Simulation summary

Task: estimate the BEEF-vdW result for the (1 1 0) facet of SrZnGa2 in No. 63 (8.5 Å film).
Answer: workfunction 2.7 eV